When C at the Σ11 (332)[1-10] STGB in bcc Mo (Γ = 1/0.93 atoms/nm²) is calculated with r2SCAN meta-GGA (remark: not checked against measurements), the interstitial-solute surface segregation energy, bulk Mo reference, as-cleaved solute position (negative for favorable segregation) is -1.36 eV.